Computed values

PET-OMat-S (machine-learned potential) predicts that CrBrCl in P4/nmm has a softest optical mode frequency at q = 0 (negative if unstable) of -156.9 1/cm. PET-OMAD-S+D3(BJ) (machine-learned potential) gives In3GaSe4 in P3m1 (-1% uniaxial strain along [0001]) a softest optical mode frequency at q = 0 (negative if unstable) of 23.32 1/cm. rev-vdW-DF2 predicts that Pt2ZnSn in F-43m (at 16 GPa) has a softest optical mode frequency at q = 0 (negative if unstable) of 113.5 1/cm. PBE predicts that LaYGa2O6 in R32 has a softest optical mode frequency at q = 0 (negative if unstable) of -117.2 1/cm.